Calculated properties

Compound; System; Method; Remark; Isotropic component of the ¹⁷⁷Hf hyperfine tensor [MHz]; Dipolar ¹⁷⁷Hf hyperfine coupling constant T (A∥ = a_iso + 2T) [MHz]
monoclinic hafnium dioxide; nickel in an interstitial position (Ni_i), charge -1, spin 1/2, about C1 symmetry, nucleus: Hf with 7 O at 2.10 to 2.26 Å and 1 Ni at 2.71 Å, 2.71 Å from the atom with the most spin; PBEsol on HSE06 geometries; "hardly checked against measurements for such a metal; this charge is never the stable one; the orbital term is left out, and may be large; the isotropic part lacks core polarization"; -4.72; 1.92